First-principles data

Q: What does DD-r2SCANH with spin-orbit coupling give for PtHgS2 (P2_1/c, #14)?
A: The minimum direct energy gap less the fundamental gap with the dielectric-dependent hybrid DD-r²SCANH is 0.34 eV.